First-principles data

| Formula | Space group | System | Functional | Remark | Surface energy [J/m²] | expt. |
|---|---|---|---|---|---|---|
| (111) Ta surface | Im-3m | 10.4 Å thin film | DFT (PBEsol) | - | 2.99 | Ta (Im-3m): mean surface energy 2.5 J/m² (solid at melting point) |
| (10-10) anti-CdI2-type Ta2C surface | - | 5.4 Å thin film | PET-MAD-S 1.6 (machine-learned potential) | - | 3.74 | - |
| alpha-Zr | P63/mmc | (11-20) surface, 8.1 Å film | MEAM (force field) | - | 2.38 | Zr (α (hcp), P63/mmc): mean surface energy 1.9 J/m² |
| (11-20) WC-type MoN surface | - | 7.2 Å thin film | r2SCAN meta-GGA | doubtful: it includes the strain energy of another functional's geometry | 2.10 | - |
| (001) TiAl2 surface | Cmcm | 5.6 Å thin film | DFT (PBEsol) | - | 1.86 | - |
| (11-20) ScAlN2 surface | P3m1 | 8.3 Å thin film | PET-OMAD-S (machine-learned potential) | - | 1.51 | - |
| (11-20) CuPt-ordered Ga2AsSb surface | - | 8.5 Å thin film | DFT (PBE) | - | 0.44 | - |
| (11-20) AgIn surface | P3m1 | 6.2 Å thin film | DFT (PBEsol) | - | 0.57 | - |